Compound	Symmetry	Case	Method	Remark	Highest-frequency Γ mode without LO–TO splitting [1/cm]
Na2LiTaS4	P-42m	+1% uniaxial strain along [100]	PET-OMat-S+D3(BJ) (machine-learned potential)	without LO-TO splitting	468
CaClI	C2/m	+1.5% uniaxial strain along [001]	r2SCAN+D3(BJ)	without LO-TO splitting	240
Ag3AuTeSe	R3	-0.8% biaxial strain in the (0001) plane	r2SCAN	without LO-TO splitting	194
double perovskite Sr2AlTaO6	Fm-3m	+1.2% uniaxial strain along [001]	LDA	without LO-TO splitting	876